{"compound": "amine-functionalized monoclinic HfO₂(001) bearing 3.8 bridging NH₂ and 3.8 bridging OH groups per square nanometer", "system": "surface Hf atom (bonded to 5 O, and to O of the adsorbate; 1.4 Å below the adsorbate-free surface's top heavy atom) beside reacted atomic O (turned into H2NO (with NH2 from the slab, on Hf)), adsorbed at an areal density of 0.95/nm²", "method": "PBEsol ΔSCF on r2SCAN+rVV10 geometries", "remark": "its lab check passed, but had no case like this; the surface is metastable, as it has a lower form; other products may be lower; less sure for a transition metal in a compound", "binding energy offset of the hafnium 4f7/2 photoemission peak from the substrate's own peak [eV]": -0.12}